Calculated properties

amorphous 1:3:6 indium-gallium-zinc oxide, Zn atom (bonded to 5 O; to 4 O without the defect; 2.28 Å from the defect) at an O vacancy (charge +2; the missing O was bonded to 1 In and 3 Zn; nearest metals Zn at 2.2 Å, Zn at 2.2 Å, Zn at 2.3 Å, In at 2.4 Å and Zn at 3.0 Å) by r2SCAN (remark: not checked against measurements; a learned potential made the glass; includes a lasting rearrangement of the glass; without the cell's charged background, about 0.2 eV higher per unit of positive charge; with the core hole its sign may differ) → initial-state Zn 1s binding-energy shift (relative to its element's mean in the defect-free film) -0.20 eV, initial-state Zn 1s binding-energy shift (relative to the same atom without the defect) -0.02 eV
amorphous Ga-Zn oxide (Ga:Zn = 1:1), Zn atom (bonded to 4 O; 3.30 Å from the defect) at an O vacancy holding one H (charge +1; as H on metal; the missing O was bonded to 2 Ga and 1 Zn; nearest metals Ga at 1.6 Å, Ga at 2.0 Å, Zn at 2.5 Å, Zn at 3.1 Å and Zn at 3.3 Å) by r2SCAN (remark: not checked against measurements; a learned potential made the glass; without the cell's charged background, about 0.2 eV higher per unit of positive charge; with the core hole its sign may differ) → initial-state Zn 1s binding-energy shift (relative to its element's mean in the defect-free film) 1.08 eV, initial-state Zn 1s binding-energy shift (relative to the same atom without the defect) 0.69 eV
amorphous oxide of In and Zn in the atomic ratio 1:3, Zn atom (bonded to 4 O; 3.35 Å from the defect) at an O vacancy holding two H (charge 0; as two H on metals; the missing O was bonded to 4 Zn; nearest metals Zn at 1.7 Å, Zn at 2.0 Å, Zn at 2.5 Å, Zn at 3.1 Å and Zn at 3.4 Å) by r2SCAN (remark: not checked against measurements; a learned potential made the glass; includes a lasting rearrangement of the glass; with the core hole its sign may differ) → initial-state Zn 1s binding-energy shift (relative to its element's mean in the defect-free film) -0.03 eV, initial-state Zn 1s binding-energy shift (relative to the same atom without the defect) -0.09 eV
amorphous oxide of In and Zn in the atomic ratio 1:2, Zn atom (bonded to 3 O and 1 H; to 5 O without the defect; 1.73 Å from the defect) at an O vacancy holding one H (charge -1; as H on metal; the missing O was bonded to 4 Zn; nearest metals Zn at 1.7 Å, Zn at 1.7 Å, Zn at 1.9 Å, Zn at 2.3 Å and Zn at 3.2 Å) by r2SCAN (remark: not checked against measurements; a learned potential made the glass; it may ionize in a larger cell; metals trap two of the electrons, and in HSE06 such forms are almost never as stable as charge +1; without the cell's charged background, about 0.2 eV higher per unit of positive charge; with the core hole its sign may differ) → initial-state Zn 1s binding-energy shift (relative to its element's mean in the defect-free film) 0.61 eV, initial-state Zn 1s binding-energy shift (relative to the same atom without the defect) 0.39 eV
amorphous 5:1:6 indium-gallium-zinc oxide, Zn atom (neighbours O at 1.92, 2.00 and 2.01 Å; H at 1.56 Å; nearest metal In at 2.89 Å; 1.56 Å from the defect) at interstitial H (charge -1; as H on metal; nearest metals Zn at 1.6 Å, In at 2.0 Å, Zn at 2.4 Å, Zn at 2.6 Å and Zn at 3.2 Å) by r2SCAN (remark: not checked against measurements; a learned potential made the glass; usually not the lowest form at this charge; includes a lasting rearrangement of the glass; without the cell's charged background, about 0.2 eV higher per unit of positive charge; with the core hole its sign may differ) → initial-state Zn 1s binding-energy shift (relative to its element's mean in the defect-free film) 0.70 eV, initial-state Zn 1s binding-energy shift (relative to the same atom without the defect) 0.47 eV
amorphous In-Ga-Zn oxide (In:Ga:Zn = 1:2:1), Zn atom (with a share of the trapped electrons; neighbours O at 1.94, 1.97 and 2.00 Å; nearest metal Ga at 2.51 Å; 1.54 Å from the defect) at an O vacancy (charge 0; the missing O was bonded to 2 In and 1 Ga; nearest metals Zn at 1.5 Å, Ga at 1.8 Å, In at 2.2 Å, In at 2.4 Å and In at 3.7 Å) by r2SCAN (remark: not checked against measurements; a learned potential made the glass; with the core hole its sign may differ) → initial-state Zn 1s binding-energy shift (relative to its element's mean in the defect-free film) 1.05 eV, initial-state Zn 1s binding-energy shift (relative to the same atom without the defect) 1.11 eV
amorphous 2:1:3 indium-gallium-zinc oxide, Zn atom (bonded to 4 O; 3.53 Å from the defect) at interstitial H (charge -1; as H on metal; nearest metals In at 1.9 Å, In at 2.0 Å, In at 3.0 Å, Zn at 3.5 Å and Zn at 3.6 Å) by r2SCAN (remark: not checked against measurements; a learned potential made the glass; usually not the lowest form at this charge; includes a lasting rearrangement of the glass; without the cell's charged background, about 0.2 eV higher per unit of positive charge; with the core hole its sign may differ) → initial-state Zn 1s binding-energy shift (relative to its element's mean in the defect-free film) -0.11 eV, initial-state Zn 1s binding-energy shift (relative to the same atom without the defect) -0.03 eV
amorphous oxide of Ga and Zn in the atomic ratio 1:5, Zn atom (bonded to 3 O; to 4 O without the defect; 2.25 Å from the defect) at an O vacancy holding two H (charge +2; as one H on metal and a hydroxyl; the missing O was bonded to 4 Zn; nearest metals Zn at 1.9 Å, Zn at 1.9 Å, Zn at 2.3 Å, Zn at 2.9 Å and Zn at 3.1 Å) by r2SCAN (remark: not checked against measurements; a learned potential made the glass; without the cell's charged background, about 0.2 eV higher per unit of positive charge; with the core hole its sign may differ) → initial-state Zn 1s binding-energy shift (relative to its element's mean in the defect-free film) 0.67 eV, initial-state Zn 1s binding-energy shift (relative to the same atom without the defect) 0.95 eV
amorphous 1:4:1 indium-gallium-zinc oxide, Zn atom (neighbours O at 1.84, 1.85 and 1.98 Å; nearest metal In at 3.07 Å; 3.83 Å from the defect) at an O vacancy (charge +2; the missing O was bonded to 1 In and 2 Ga; nearest metals Ga at 2.1 Å, In at 2.1 Å, Ga at 2.6 Å, Ga at 3.0 Å and In at 3.5 Å) by r2SCAN (remark: not checked against measurements; a learned potential made the glass; without the cell's charged background, about 0.2 eV higher per unit of positive charge; with the core hole its sign may differ) → initial-state Zn 1s binding-energy shift (relative to its element's mean in the defect-free film) 0.78 eV, initial-state Zn 1s binding-energy shift (relative to the same atom without the defect) 0.69 eV
amorphous In-Ga-Zn oxide (In:Ga:Zn = 1:3:2), Zn atom (bonded to 5 O; 3.46 Å from the defect) at interstitial H (charge -1; as H on metal; nearest metals Ga at 1.6 Å, Zn at 2.3 Å, Zn at 2.4 Å, Ga at 2.7 Å and Zn at 3.1 Å) by r2SCAN (remark: not checked against measurements; a learned potential made the glass; usually not the lowest form at this charge; without the cell's charged background, about 0.2 eV higher per unit of positive charge; with the core hole its sign may differ) → initial-state Zn 1s binding-energy shift (relative to its element's mean in the defect-free film) 0.20 eV, initial-state Zn 1s binding-energy shift (relative to the same atom without the defect) -0.11 eV
amorphous oxide of In and Zn in the atomic ratio 1:5, Zn atom (bonded to 4 O; 2.68 Å from the defect) at interstitial H (charge +1; as a hydroxyl; nearest metals Zn at 2.2 Å, Zn at 2.4 Å, Zn at 2.6 Å, Zn at 2.7 Å and In at 2.8 Å) by r2SCAN (remark: not checked against measurements; a learned potential made the glass; without the cell's charged background, about 0.2 eV higher per unit of positive charge; with the core hole its sign may differ) → initial-state Zn 1s binding-energy shift (relative to its element's mean in the defect-free film) 0.03 eV, initial-state Zn 1s binding-energy shift (relative to the same atom without the defect) -0.02 eV
amorphous InGaZnO4, Zn atom (neighbours O at 1.95, 1.96, 2.04 and 2.10 Å; nearest metal Zn at 2.89 Å; 2.23 Å from the defect) at an O vacancy (charge +2; the missing O was bonded to 1 In, 1 Ga and 2 Zn; nearest metals Zn at 2.2 Å, Zn at 2.4 Å, Ga at 2.5 Å, In at 2.6 Å and Ga at 3.5 Å) by r2SCAN (remark: not checked against measurements; a learned potential made the glass; without the cell's charged background, about 0.2 eV higher per unit of positive charge; with the core hole its sign may differ) → initial-state Zn 1s binding-energy shift (relative to its element's mean in the defect-free film) 0.50 eV, initial-state Zn 1s binding-energy shift (relative to the same atom without the defect) 0.73 eV
amorphous In-Zn oxide (In:Zn = 5:1), Zn atom (bonded to 5 O; 2.87 Å from the defect) at an O vacancy with one H 3.7 Å away (charge -1; as H on metal; the missing O was bonded to 3 In; the metals nearest to the vacant site are In at 1.9 Å, In at 2.0 Å, In at 2.4 Å, In at 2.7 Å and Zn at 4.0 Å) by r2SCAN (remark: not checked against measurements; a learned potential made the glass; the structure isn't a minimum in HSE06; it may ionize in a larger cell; metals trap two of the electrons, and in HSE06 such forms are almost never as stable as charge +1; without the cell's charged background, about 0.2 eV higher per unit of positive charge; with the core hole its sign may differ) → initial-state Zn 1s binding-energy shift (relative to its element's mean in the defect-free film) -0.07 eV, initial-state Zn 1s binding-energy shift (relative to the same atom without the defect) 0.04 eV
amorphous In-Ga-Zn oxide (In:Ga:Zn = 5:1:3), Zn atom (bonded to 5 O; to 4 O without the defect; 3.66 Å from the defect) at an O vacancy with one H 3.7 Å away (charge +1; as H on metal; the missing O was bonded to 3 In and 1 Zn; the metals nearest to the vacant site are Zn at 1.6 Å, In at 2.1 Å, In at 2.6 Å, Zn at 3.0 Å and In at 3.0 Å) by r2SCAN (remark: not checked against measurements; a learned potential made the glass; without the cell's charged background, about 0.2 eV higher per unit of positive charge; with the core hole its sign may differ) → initial-state Zn 1s binding-energy shift (relative to its element's mean in the defect-free film) 0.20 eV, initial-state Zn 1s binding-energy shift (relative to the same atom without the defect) -0.05 eV
amorphous oxide of In and Zn in the atomic ratio 2:1, Zn atom (bonded to 4 O; 2.94 Å from the defect) at an O vacancy holding two H (charge 0; as two H on metals; the missing O was bonded to 1 In and 2 Zn; nearest metals Zn at 2.0 Å, In at 2.1 Å, Zn at 2.3 Å, In at 3.4 Å and In at 3.4 Å) by r2SCAN (remark: not checked against measurements; a learned potential made the glass; with the core hole its sign may differ) → initial-state Zn 1s binding-energy shift (relative to its element's mean in the defect-free film) 0.05 eV, initial-state Zn 1s binding-energy shift (relative to the same atom without the defect) -0.30 eV
amorphous oxide of In and Zn in the atomic ratio 1:1, Zn atom (bonded to 3 O; to 4 O without the defect; 1.60 Å from the defect) at an O vacancy with one H 3.4 Å away (charge -1; as H on metal; the missing O was bonded to 3 In and 1 Zn; the metals nearest to the vacant site are Zn at 1.6 Å, In at 1.9 Å, In at 1.9 Å, In at 2.8 Å and In at 3.4 Å) by r2SCAN (remark: not checked against measurements; a learned potential made the glass; it may ionize in a larger cell; metals trap two of the electrons, and in HSE06 such forms are almost never as stable as charge +1; without the cell's charged background, about 0.2 eV higher per unit of positive charge; with the core hole its sign may differ) → initial-state Zn 1s binding-energy shift (relative to its element's mean in the defect-free film) 0.88 eV, initial-state Zn 1s binding-energy shift (relative to the same atom without the defect) 0.67 eV
amorphous In-Ga-Zn oxide (In:Ga:Zn = 1:1:2), Zn atom (bonded to 4 O; 3.94 Å from the defect) at interstitial H (charge -1; as a hydroxyl; nearest metals Zn at 2.5 Å, Zn at 2.5 Å, Zn at 2.7 Å, Ga at 2.8 Å and In at 3.1 Å) by r2SCAN (remark: not checked against measurements; a learned potential made the glass; it may ionize in a larger cell; metals trap two of the electrons, and in HSE06 such forms are almost never as stable as charge +1; includes a lasting rearrangement of the glass; without the cell's charged background, about 0.2 eV higher per unit of positive charge; with the core hole its sign may differ) → initial-state Zn 1s binding-energy shift (relative to its element's mean in the defect-free film) -0.52 eV, initial-state Zn 1s binding-energy shift (relative to the same atom without the defect) 0.04 eV
amorphous oxide of Ga and Zn in the atomic ratio 1:2, Zn atom (bonded to 4 O; 1.97 Å from the defect) at an O vacancy (charge +2; the missing O was bonded to 1 Ga and 2 Zn; nearest metals Zn at 2.0 Å, Ga at 2.0 Å, Zn at 2.2 Å, Ga at 3.2 Å and Zn at 3.2 Å) by r2SCAN (remark: not checked against measurements; a learned potential made the glass; includes a lasting rearrangement of the glass; without the cell's charged background, about 0.2 eV higher per unit of positive charge; with the core hole its sign may differ) → initial-state Zn 1s binding-energy shift (relative to its element's mean in the defect-free film) -0.19 eV, initial-state Zn 1s binding-energy shift (relative to the same atom without the defect) 0.34 eV
amorphous oxide of Ga and Zn in the atomic ratio 5:1, Zn atom (bonded to 4 O; 3.84 Å from the defect) at an O vacancy (charge 0; the missing O was bonded to 3 Ga and 1 Zn; nearest metals Ga at 1.4 Å, Ga at 1.8 Å, Zn at 2.6 Å, Ga at 2.8 Å and Ga at 3.5 Å) by r2SCAN (remark: not checked against measurements; a learned potential made the glass; includes a lasting rearrangement of the glass; with the core hole its sign may differ) → initial-state Zn 1s binding-energy shift (relative to its element's mean in the defect-free film) 0.06 eV, initial-state Zn 1s binding-energy shift (relative to the same atom without the defect) -0.03 eV
amorphous In-Ga-Zn oxide (In:Ga:Zn = 3:1:2), Zn atom (neighbours O at 1.88, 1.92 and 1.94 Å; H at 1.85 Å; nearest metal Ga at 2.88 Å; 1.85 Å from the defect) at an O vacancy holding one H (charge +1; as H on metal; the missing O was bonded to 1 In and 2 Zn; nearest metals Zn at 1.9 Å, Zn at 2.0 Å, In at 2.1 Å, In at 3.3 Å and Ga at 3.4 Å) by r2SCAN (remark: not checked against measurements; a learned potential made the glass; without the cell's charged background, about 0.2 eV higher per unit of positive charge; with the core hole its sign may differ) → initial-state Zn 1s binding-energy shift (relative to its element's mean in the defect-free film) 0.73 eV, initial-state Zn 1s binding-energy shift (relative to the same atom without the defect) 1.12 eV
amorphous oxide of Ga and Zn in the atomic ratio 2:1, Zn atom (bonded to 4 O; 3.03 Å from the defect) at interstitial H (charge +1; as a hydroxyl; nearest metals Zn at 2.3 Å, Ga at 2.4 Å, Ga at 2.9 Å, Zn at 3.0 Å and Ga at 3.1 Å) by r2SCAN (remark: not checked against measurements; a learned potential made the glass; includes a lasting rearrangement of the glass; without the cell's charged background, about 0.2 eV higher per unit of positive charge; with the core hole its sign may differ) → initial-state Zn 1s binding-energy shift (relative to its element's mean in the defect-free film) 0.54 eV, initial-state Zn 1s binding-energy shift (relative to the same atom without the defect) -0.04 eV
amorphous 1:1:4 indium-gallium-zinc oxide, Zn atom (bonded to 3 O and 1 H; to 4 O without the defect; 1.80 Å from the defect) at an O vacancy holding two H (charge +2; as one H on metal and a hydroxyl; the missing O was bonded to 1 In, 1 Ga and 2 Zn; nearest metals Ga at 1.9 Å, Zn at 2.0 Å, In at 2.6 Å, Ga at 3.3 Å and Zn at 3.5 Å) by r2SCAN (remark: not checked against measurements; a learned potential made the glass; the structure isn't a minimum in HSE06; without the cell's charged background, about 0.2 eV higher per unit of positive charge; with the core hole its sign may differ) → initial-state Zn 1s binding-energy shift (relative to its element's mean in the defect-free film) 0.74 eV, initial-state Zn 1s binding-energy shift (relative to the same atom without the defect) 0.70 eV